Computed values

According to r²SCAN+rVV10, KWO3 (space group Pm-3m) has a shear modulus of elasticity of 140 GPa and a Young's modulus of 348 GPa.

At the r²SCAN level, Ni3Al2 (space group P-1) shows a shear modulus of elasticity of 54 GPa and a Young's modulus of 148 GPa.

According to r²SCAN+rVV10, Li2Ag8Pb5Mg5S20 (space group C2) has a shear modulus of elasticity of 13 GPa and a Young's modulus of 36 GPa.

At the r²SCAN+rVV10 level, AgAlSiSe4 (space group I-4) shows a shear modulus of elasticity of 17 GPa and a Young's modulus of 44 GPa.

According to r²SCAN, MgZr2Nb2Al5 (space group R-3m) has a shear modulus of elasticity of 87 GPa and a Young's modulus of 211 GPa.

At the r²SCAN level, Ti3CuAu2 (space group Pmma) shows a shear modulus of elasticity of 45 GPa and a Young's modulus of 123 GPa.

At the r²SCAN level, Ca2BiSbO6 (space group P21/c) shows a shear modulus of elasticity of 63 GPa and a Young's modulus of 164 GPa.

According to r²SCAN, MnCo4Al5 (space group R-3m) has a shear modulus of elasticity of 101 GPa and a Young's modulus of 249 GPa.

At the r²SCAN level, orthorhombic LaGaO3 (space group Pnma) shows a shear modulus of elasticity of 89 GPa and a Young's modulus of 229 GPa.

According to r²SCAN+rVV10, WSi2N4 (space group P63/mmc) has a shear modulus of elasticity of 102 GPa and a Young's modulus of 248 GPa.

According to r²SCAN, SrCaMgTeO6 (space group Pc) has a shear modulus of elasticity of 79 GPa and a Young's modulus of 199 GPa.

At the r²SCAN level, MgGa3SnP5 (space group P1) shows a shear modulus of elasticity of 43 GPa and a Young's modulus of 110 GPa.

At the r²SCAN level, Co7GeN (space group F-43m) shows a shear modulus of elasticity of 96 GPa and a Young's modulus of 253 GPa.

At the r²SCAN level, Na3LiZr2O6 (space group C2/m) shows a shear modulus of elasticity of 60 GPa and a Young's modulus of 148 GPa.

According to r²SCAN+rVV10, ZrAl8C7 (space group R-3m) has a shear modulus of elasticity of 131 GPa and a Young's modulus of 316 GPa.

According to r²SCAN+U, Mn2Sb2O7 (space group Fd-3m) has a shear modulus of elasticity of 97 GPa and a Young's modulus of 246 GPa.

According to r²SCAN, Na3FeCrV3O12 (space group Ia-3) has a shear modulus of elasticity of 54 GPa and a Young's modulus of 136 GPa.

At the r²SCAN level, Sc2Hf5NbN8 (space group P6_3/mmc) shows a shear modulus of elasticity of 185 GPa and a Young's modulus of 451 GPa.

At the r²SCAN+rVV10 level, Zn15GeTe16 (space group I-43m) shows a shear modulus of elasticity of 17 GPa and a Young's modulus of 46 GPa.

At the r²SCAN+rVV10 level, Pb3CdS4 (space group C2/m) shows a shear modulus of elasticity of 27 GPa and a Young's modulus of 71 GPa.

According to PBEsol, W4BeB4 (space group Cmcm) has a shear modulus of elasticity of 210 GPa and a Young's modulus of 520 GPa.

According to r²SCAN, hexagonal zirconium monoxide has a shear modulus of elasticity of 127 GPa and a Young's modulus of 316 GPa.

At the r²SCAN+rVV10 level, CsTaAs2 (space group C2/c) shows a shear modulus of elasticity of 6 GPa and a Young's modulus of 16 GPa.

At the r²SCAN level, KIrO2 (space group P6_3/mmc) shows a shear modulus of elasticity of 78 GPa and a Young's modulus of 196 GPa.